## TiRhPt (P6_3/mmc, no. 194)
vdW-DF-cx results
average volume per atom: 14.6 A^3/atom

## HfSnS2Te2 (P3m1, no. 156), +1% uniaxial deformation along [11-20]
r²SCAN+D3(BJ) results
theoretical band-gap energy: 0.00 eV

## Zn2SnPbSb4 (I-4, no. 82), at 3 GPa
r²SCAN results
lattice constant a: 6.227 Å
cell length c: 12.56 Å
mass per unit volume: 6.434 g cm⁻³
average nearest-neighbor distance: 2.648 Å
min. Pb–1NN distance: 2.865 Å
maximum distance from Pb to its first-shell neighbors: 2.865 Å

## TaNi2Si3 (P-4m2)
r²SCAN+rVV10 results
average volume per atom: 14.1 A^3/atom

## TaVPt2Al2 (P-4m2, no. 115)
vdW-DF-C09 results
theoretical band-gap energy: 0.00 eV

## Mg2NiO3 (P-3m1, no. 164)
r²SCAN results
total magnetic moment per atom: 0.33 μB/atom

## VNbCSn (P-3m1, no. 164)
HSE results
density of states within about 0.2 eV of the Fermi energy: 0.409 states/eV per atom

## Ba2Ca2Zn2BiAs3 (Cm, no. 8)
MACE-MPA-0+D3(BJ) (machine-learned potential) results
formation energy per atom: -0.90 eV per atom

## KCuTe (P6_3/mmc, no. 194)
GGA-PBEsol results
formation energy per atom: -0.55 eV per atom

## Cd4PbS5 (R3m, no. 160)
WC results
remark: doubtful: it includes the strain energy of another functional's geometry
formation energy per atom: -0.56 eV per atom

## CsCl3 (R-3m, no. 166)
DFT-LDA results
elastic-constant Debye temperature T_D: 174.2 K

## CaBiO3 (R3, no. 146), at 5 GPa
r²SCAN results
relative change in volume ΔV/V_0: -4.671 %

## WAg5 (R32, no. 155)
EAM (force field) results
lowest zone-center optical phonon frequency (negative if imaginary): 68.56 cm⁻¹

## Nb5Ni (Cmmm), at 10 GPa
GGA-PBEsol results
density of states within about 0.2 eV of the Fermi energy: 0.932 states/eV per atom

## ordered In0.25Ga0.75P (P3m1, no. 156)
r²SCAN+D3(BJ) results
remark: doubtful
average ε_∞: 9.242
long-wavelength refractive index n_∞ averaged over polarisation directions: 3.040

## CsK2In2I5 (C2/m, no. 12)
GGA-PBEsol results
average volume per atom: 44.0 A^3/atom

## ordered Nb2Te0.5S0.5 (Imma, no. 74)
HSE06+D3(BJ) results
density of states within about 0.4 eV of the Fermi energy: 0.463 states/eV per atom
Nb2Te–Nb2S mixing energy (P4/nmm endmembers as reference): 33.14 meV atom⁻¹

## SnGe5 (P3m1, no. 156)
DFT-LDA results
average volume per atom: 23.7 A^3/atom

## Ga2AlBP4 (I-42m, no. 121)
r²SCAN results
formation energy per atom: -0.47 eV per atom

## Cs2CdS2 (Ibam, no. 72), ε_biax = +0.8% in the (010) plane
r²SCAN+D3(BJ)-ATM results
average ε_∞: 3.747
long-wavelength refractive index n_∞ averaged over polarisation directions: 1.936

## Ru2CuAl (Fm-3m)
PET-OMat-S (machine-learned potential) results
average volume per atom: 13.3 A^3/atom

## Ca5Bi2O2 (P4/mmm, no. 123)
HISS+SOC results
C33: 110.7 GPa
C44: 36.30 GPa
maximum zone-centre phonon frequency ω_max of the modelled cell: 451.3 cm⁻¹
Poisson's ratio from the Hill-averaged bulk and shear moduli: 0.235
isotropic aggregate V_P: 4.541 km s⁻¹
transverse acoustic velocity v_T in polycrystalline form: 2.672 km s⁻¹

## ordered Cd0.5Hg0.5Te (I-42d, no. 122)
MGGAC results
theoretical band-gap energy: 1.22 eV

## Ti4NbCo3 (P4/mmm, no. 123)
GGA-PBEsol results
lowest zone-center optical phonon frequency (negative if imaginary): 77.90 cm⁻¹